Formula  Space group  Theory  Remark  Energy of mixing from CaSe and CaTe in the Fm-3m structure [meV/atom]
Ca2SeTe  P4/mmm  DFT (r2SCAN)  doubtful: it includes the strain energy of another functional's geometry  48.07